Simulation summary

Within RPBE, the (10-11) face of Pd2Au3In3 (P-62m) is found to have a surface formation energy of 0.55 J m⁻². Within HSE, BaLaInO4 (Pca21) is found to have a calculated band gap Eg of 4.16 eV.